Computed values

Within r²SCAN+U, Ba2GaV2O9 (space group P21/m) is found to have a bulk modulus B of 57 GPa.
Within r²SCAN, KRu2S2 (space group I4/mmm) is found to have a bulk modulus B of 70 GPa.
Within r²SCAN, Cu27Pb2Sn24Sb4 (space group C2/m) is found to have a bulk modulus B of 76 GPa.
Within r²SCAN, Ti3CuO (space group Cmcm) is found to have a bulk modulus B of 172 GPa.
Rh2In3Sb (space group Fmm2) was studied in r²SCAN, where its bulk modulus B equals 105 GPa.
Within r²SCAN+rVV10, Sr8PtBi5 (space group I-4) is found to have a bulk modulus B of 33 GPa.
Within r²SCAN, Bi2MgO6 (space group Pbcn) is found to have a bulk modulus B of 137 GPa.
Within GGA-PBEsol, TiWRe2 (space group Fm-3m) is found to have a bulk modulus B of 309 GPa.